crystal	case	theory	remark	result
90° H-T (head-to-tail) DW with wall plane (011) in Hf0.5Zr0.5O2 (Pca2_1, No. 29)	a twin that exchanges b and c, by the operation (a,c,-b), cations ordered in planes that alternate along a	DFT (r2SCAN)	not checked against measurements	E_DW 593 mJ/m²; barrier for the whole wall to move one step, with oxygen staying in its cation tetrahedron 96.6 mJ/m²; polarization step across the wall, oxygen staying in its cation tetrahedron 73.6 μC/cm2
the 180° domain wall on (100) in tetragonal Pb0.667Ca0.333TiO3	one random arrangement of 180 sites	r²SCAN on r²SCAN+rVV10 geometries	not checked against measurements; the walls aren't all flat	E_DW 175 mJ/m²; average domain wall migration barrier per unit area for a one-step advance of a flat wall 150 mJ/m²